Calculated properties

formula  space group  case  functional  remark  result
reaction cyclo[C(CH2CH3)CH2CH2CHCH]* → EtCpH* + H* on Al-terminated NiAl(100)  -  EtCpH: 1-ethylcyclopentadiene  harmonic transition-state theory on optB88-vdW//rev-vdW-DF2  the same calculation in rev-vdW-DF2 missed its lab check on barriers; the barrier may be too low, as DFT didn't follow the whole path  log₁₀ of the forward rate constant kf (s⁻¹) at 200 °C 5.5; log₁₀ of the forward rate constant kf (s⁻¹) at 300 °C 6.9; log₁₀ of the forward rate constant kf (s⁻¹) at 400 °C 7.9; base-10 logarithm of the per-site reverse rate constant in s⁻¹ at 300 °C and unit coverages 1.1
monoclinic HfO2(-111) bearing 2.3 terminal OH and 2.3 bridging OH per nm² (hydroxylated)  -  reaction OH* + tBuOH → OtBu* + H2O (surface group's replacement), 1.31 nm² cell  transition-state theory on RPBE//r2SCAN+rVV10  not checked against measurements; a lower path may exist; the barrier may be largely the molecule's release from another site; the products lie above the transition state  base-10 logarithm of the forward reaction rate constant (s⁻¹) from the adsorbed complex at 100 °C 8.2; base-10 logarithm of the forward reaction rate constant (s⁻¹) from the adsorbed complex at 200 °C 9.3; base-10 logarithm of the forward reaction rate constant (s⁻¹) from the adsorbed complex at 300 °C 10.0
cubic CeO2  -  Li_Ce  DD-RSH-CAM  a further charge may be stable  most positive stable charge 1 e; minimum stable charge state -3 e
regular Si–O bond near the SiO2/Si0.75Ge0.25(001) interface, with the Si0.75Ge0.25 strained to Si  -  0.8 Å into the amorphous SiO2 from interface 1, total charge 0, reaction: Si-O + NH3 → Si-NH2 + H-O  HISS + transition-state theory with a kT/h prefactor  one path at one site in one model; the bonds that change differ from those named; may include a change elsewhere in the stack; not checked against measurements  log₁₀ of the forward reaction rate (s⁻¹) including zero-point energy at 125 °C -18.2; log₁₀ of the forward reaction rate (s⁻¹) including zero-point energy at 400 °C -5.3; log10(k_reverse [s⁻¹]) at 125 °C, incl. ZPE 8.5; log10(k_reverse [s⁻¹]) at 400 °C, incl. ZPE 10.5
AlTa2C  P6_3/mmc  Os_Al  RPBE on r2SCAN geometries  not checked against measurements  Os impurity formation energy, referenced to bulk Os and bulk Al 1.05 eV
single Pt adatom at a close-packed step on the Ir(100) surface  -  -  r2SCAN+rVV10  this method missed its lab check on metal adatoms  Ead at the lower side of the step edge (isolated-atom reference, negative = stable) -6.484 eV
gaseous Ti(C17H29)(C7H7) (C17H29 has SMILES CC(C)(C)c1cc(C(C)(C)C)[c-](C(C)(C)C)c1, C7H7 has SMILES C1=CC=C[CH-]C=C1)  -  from the crystal with space group P21/c, 4 formula units per primitive cell, hypothetical packing copied from the Zr analogue  rev-vdW-DF2  -  dipole moment μ 2.41 D; average Ti-C bond distance 2.274 Å
aqueous Si–O hydrolysis (cluster: Si(OH)3-OSi(OSiH3)3, model for: SiO2, reagent: H2O, assisting species: H3PO4)  -  3 further explicit waters, etchant at 1 mol/L, associative path  r2SCAN-D4/SMD//B3LYP-D4  this method missed its lab check; the change with temperature is unreliable  log10 of the reaction rate per bond in 1/s from the Eyring equation at 80 °C with 1 M etchant 1.9; log10 of the reaction rate per bond in 1/s from the Eyring equation at 160 °C with 1 M etchant 1.8
otherwise hydrogen-covered silicon (001)-(2×1) surface with SB steps in the rebonded configuration  -  reaction SiH3CH3(g) → SiH3* + CH3* (dissociative adsorption) at the two atoms of the upper terrace's last dimer (bare Si and bare Si), 4.73 nm² cell  r2SCAN+rVV10  not checked against measurements; a bare dimer is flat rather than buckled in some state  adsorption energy before reaction, E(adsorbed) − E(separated) -0.33 eV; reaction energy with the separated reactants as the zero of energy, to the product -2.28 eV
gaseous Co(acac)(C2H4)⁺  -  quartet, cation of: (acetylacetonato)(ethylene)cobalt  PBE0-D3(BJ)//ωB97X-D3(BJ)  -  relative electronic energy of the doublet state (quartet = 0) 0.57 eV
cubic Sc2O3  -  N_O, net spin 1 μB at charge +2 and 0 μB at charge +1  HISS  such barriers missed their lab check, and real ones can be far lower  electron capture barrier Eb (classical, CCD, initial charge state q = +2) 1.78 eV; nonradiative electron capture barrier in the Marcus approximation, charge state +2 before capture 1.36 eV; hole capture barrier Eb (classical, CCD, initial charge state q = +1) 0.19 eV; Marcus activation energy for hole capture by the defect in charge state +1 0.19 eV
a Ga dangling bond (backed by three As) near the interface of HfO2 on GaAs(110)  -  1.0 Å into the GaAs from interface 2, the lower (110) face of GaAs against HfO2, total charge 0, reaction: Ga• + HF → Ga-F + H  RPBE  one path at one site in one model; not checked against measurements  reaction energy from isolated reactants to isolated products 1.02 eV